Calculated properties

According to HSE06 hybrid DFT, tetragonal Ti6CON [P42nm] has a calculated band gap of 0.0 eV.
Measurements on Mg3V2O8 (Cmce) find an optical gap of 3.85 eV (fundamental absorption boundary, optical absorption). According to DFT (PBEsol), rhombohedral Mg3V2O8 [R-3m] has a calculated band gap of 3.1 eV.
At the SG4 level, the (100) surface of Au4InSi [P-1] (4.5 Å film) shows a calculated band gap of 0.0 eV.
According to HSE06 hybrid DFT, monoclinic RbKIn2Sb2H2 [Pm] has a calculated band gap of 1.4 eV.
At the DFT (PBEsol) level, a (001) film of Mg4Y3Cu2 (about 8 Å thick (on the ordered crystal's own axes), with Sc for the outermost Y) shows a calculated band gap of 0.0 eV.
At the HSE12 level, the (010) facet of monoclinic KCl2 [C2/m] (6.5-Å-thick slab) shows a calculated band gap of 4.4 eV.
According to HSE06 hybrid DFT, orthorhombic Ti2NbCo [Cmmm] has a calculated band gap of 0.0 eV.
At the SCAN+rVV10 level, Pd6BiAs [C2/m] shows a calculated band gap of 0.0 eV.
At the evGW@r²SCAN level, ilmenite-type CuVO3 [R-3] shows a calculated band gap of 1.2 eV.
According to HSE06 hybrid DFT, orthorhombic CuAu3Ag2In4Sn2 [Fmm2] has a calculated band gap of 0.0 eV.
At the HSE06 hybrid DFT level, the (100) surface of Ni4Cu3 [I4/mmm] (4.9 Å film) shows a calculated band gap of 0.0 eV.
Measurements on bulk Ti3Bi (phase not stated) find a band gap of 0 eV (a metal, no gap). According to DFT-LDA, the (100) facet of tetragonal Ti3Bi [I4/mcm] (10.7-Å-thick slab) has a calculated band gap of 0.0 eV.
In experiments on bulk LiI (NaCl structure, Fm-3m), the band gap is 6.1 eV. According to DFT (PBEsol), the (110) facet of cubic LiI [Fm-3m] (6.3-Å-thick slab) has a calculated band gap of 3.2 eV.
According to HSE06 hybrid DFT, the (110) facet of orthorhombic CaPtAl4 [Cmcm] (12.1-Å-thick slab) has a calculated band gap of 0.0 eV.
At the r²SCAN+rVV10 level, the (001) facet of monoclinic Ni2PtF8 [C2/m] (12.5-Å-thick slab) (remark: not the ground state) shows a calculated band gap of 1.8 eV.
At the HSE06 hybrid DFT level, the (11-20) facet of trigonal CdGa2HfO6 [P-3m1] (5.1-Å-thick slab) shows a calculated band gap of 3.6 eV.